{"formula": "titanium disilicide", "sg": "Fddd, #70", "case": "randomly distributed Mg_Ti substitutional defects, defect-to-lattice-site ratio 11.9:100, corresponding to 36% of the titanium positions", "xc": "GGA-PBEsol", "shortest distance from Mg to the nearest Mg [Å]": 3.07, "shortest distance from Mg to the nearest Ti [Å]": 3.08, "shortest distance from Mg to the nearest Si [Å]": 2.56, "shortest distance from Ti to the nearest Ti [Å]": 3.13, "shortest distance from Ti to the nearest Si [Å]": 2.49, "shortest distance from Si to the nearest Si [Å]": 2.44}